Computed values

## TiSi (Cmmm, no. 65)
rSCAN results
density of states within about 0.2 eV of the Fermi level: 0.538 states/eV per atom